| Compound | Symmetry | Case | Theory | Result |
|---|---|---|---|---|
| ScPt$_2$ intermetallic | Fddd, orthorhombic | - | optB88-vdW | density of electronic states g(E) within roughly 0.4 eV on either side of the Fermi level 0.349 states/eV per atom |
| TiNbRu$_2$ intermetallic | P4/mmm, tetragonal | - | TM | density of electronic states g(E) within roughly 0.4 eV on either side of the Fermi level 0.782 states/eV per atom |
| yttrium indium telluride (Y$_{10}$In$_3$Te$_3$) | P$\bar{6}$2m, hexagonal | S incorporated on the Te sublattice, on 1 of 6 sublattice sites | r2SCAN+rVV10 | density of electronic states g(E) within roughly 0.4 eV on either side of the Fermi level 0.670 states/eV per atom |
| W$_3$Mo$_5$ intermetallic | Pmm2, orthorhombic | vanadium incorporated on the Mo sublattice (site 3 of 5), on 1 of 20 sublattice sites | DFT-PBEsol | density of electronic states g(E) within roughly 0.4 eV on either side of the Fermi level 0.560 states/eV per atom |
| tin germanide (SnGe$_9$) | Cm, monoclinic | B incorporated on the Ge sublattice (site 4 of 5), on 1 of 27 sublattice sites | DFT-PBEsol | density of electronic states g(E) within roughly 0.4 eV on either side of the Fermi level 0.127 states/eV per atom |
| TaCo2Ga | Fm-3m | Zr substituting for Ta, 1 in 8 | DFT-PBEsol | density of electronic states g(E) within roughly 0.4 eV on either side of the Fermi level 0.536 states/eV per atom; spin polarization near the Fermi level 4.99 % |
| L12 MnNi3 | Pm-3m | As substituting for Ni, 1 in 24 | DFT-PBEsol | density of electronic states g(E) within roughly 0.4 eV on either side of the Fermi level 0.981 states/eV per atom; spin polarization near the Fermi level 19.16 %; largest local spin magnetic moment μ$_{spin}$ 3.147 μ_B |
| yttrium scandium boride (YScB$_4$) | P6/mmm, hexagonal | - | r2SCAN+rVV10 | density of electronic states g(E) within roughly 0.4 eV on either side of the Fermi level 0.286 states/eV per atom |